First-principles data

DFT-r2SCAN run on FeLaN2 [P3_121, trigonal] finished: E above hull = 0.0 meV per atom, E_coh = 5.56 eV/atom, density = 6.26 g/cm^3
DFT-r2SCAN run on PdYSi [Pmmn, orthorhombic], silicon 2p core state, reference: silicon, in space group 227 finished: binding energy below the Fermi energy = 98.52 eV, core-electron binding energy shift (ΔCEBE) = -0.27 eV, initial-state core-level shift = 0.18 eV, final-state relaxation component of ΔBE = -0.45 eV